Calculations on the (0 1 0) face of ordered Mg₀.₂₅Cd₀.₂₅Zn₀.₅Se (space group Cm) (6.2 Å film) with HISS yield an ionization energy of 6.64 eV. Calculations on Ni₄CoFe₁₁ (space group C2/m) with LDA yield a DOS within ~0.4 eV of E_F of 0.904 states/eV per atom, a spin polarisation in the vicinity of the Fermi level of -57.49 % and a largest local magnetic moment (spin contribution) of 2.701 μ_B. With r2SCAN, we obtain for tellurium substituting for antimony in ordered Ga₀.₂₅Al₀.₇₅Sb (space group I4̄2m) (1 in 20) (remark: doubtful) a substitution energy E_sub of 0.45 eV. With r2SCAN, we obtain for the (1 1 0) face of Ga₄ZnMn₅ (space group P4/mmm) (7.6 Å film) a specific surface energy of 1.26 J/m^2. Calculations on zinc substituting for gallium in AlGaSc (space group P6̄m2) (1 in 12) with HISS yield a DOS within ~0.4 eV of E_F of 0.272 states/eV per atom. With PBEsol, we obtain for the (0001) face of Al₃Zn₄ (space group P6₃/m) (9.2 Å film) a WF of 3.98 eV. With r2SCAN, we obtain for a neutral Te-on-Ge antisite (site 1 of 5) in SnGe7Te8 (space group Pm) (32-atom cell, from the pure elements) (remark: doubtful) a formation energy E_f of 0.64 eV. Calculations on Be₃MgGe₄P₈ (space group C2) with mBJ yield an electron band mass of 0.58 m_e. With r2SCAN, we obtain for the (1 0 0) face of ordered HgSe₀.₅Te₀.₅ (space group Pmn2₁) (9.0 Å film) an E_vac − E_CBM of 4.42 eV. With PBEsol, we obtain for In₅Ag (space group P4/mmm) a mean atomic volume of 23.7 A^3/atom. Calculations on bromine substituting for fluorine in a sheet of copper trifluoride (1 in 24) with MS1 yield a total magnetic moment per cell of 16 μ_B and a largest local magnetic moment (spin contribution) of 1.172 μ_B. Calculations on the (0 1 0) face of ordered CaGa₁.₅Al₀.₅ (space group Cm) (4.5 Å film) with r²SCAN+D3(BJ) yield a WF of 3.75 eV.